{"compound": "zinc-blende GaP", "system": "Si replacing Ga next to a vacancy on the Ga sublattice (Si_{Ga}–V_{Ga}), charge -1, spin 1/2, about C1 symmetry, nucleus: P with 3 Ga at 2.31 to 2.33 Å, 3.63 Å from the atom with the most spin", "method": "HSE", "remark": "rough, as it's sensitive to the k-mesh; the isotropic part lacks core polarization", "eigenvalue of A(³¹P) closest to zero [MHz]": 33.3, "³¹P A-tensor principal component of second-largest magnitude [MHz]": 34.0, "³¹P principal hyperfine coupling constant (largest in magnitude) [MHz]": 52.1}